clean Si(001)-2×1, band of the scissor of SiH2 bonded to Ge and Si (mixed with the scissor of SiH2 bonded to Si; one mode per cell) at the reacting site after the step Si2H6(g) → Si2H5* + H* (at the two atoms of one dimer (bare Si and bare Ge)), 2.4 nm² cell | PBEsol (remark: not checked against measurements; the product may have lower forms) | IIR per cell (E ⊥ surface): 43 km/mol
α-cristobalite SiO2(101) with 4.9 NH2 per nm², band of the scissor of NH2 bonded to Si (one mode per cell) at the reacting site after the step N-H* + Hf(NEtMe)4 → N-Hf(NEtMe)3* + HNEtMe, 1.6 nm² cell | rev-vdW-DF2 (remark: not checked against measurements; one of several forms of this termination; the product may have lower forms) | IIR per cell (E ⊥ surface): 12 km/mol
β-Si3N4(0001) covered with NH2 (6.0 nm⁻²) and NH (6.0 nm⁻²), band of the N-H stretch of hydrogen-bonded NH bonded to two Si (the higher in wavenumber of 2 such; one mode per cell) at the reacting site after the step N-H* + SiMe3Cl → N-SiMe2Cl* + CH4, slab model with a cell area of 1.5 nm² | PBEsol (remark: not checked against measurements; the product may have lower forms) | IIR per cell (E ⊥ surface): 31 km/mol
chlorinated α-Al2O3(0001), with 5.1 terminal Cl and 5.1 bridging OH per nm², band of the bend of OH bonded to three Al (the lower in wavenumber of 2 such; 7 modes per cell), slab model with a cell area of 1.4 nm² | r2SCAN+rVV10 (remark: not checked against measurements; less sure, as it couples to atoms that were held) | IIR per cell (E ⊥ surface): 190 km/mol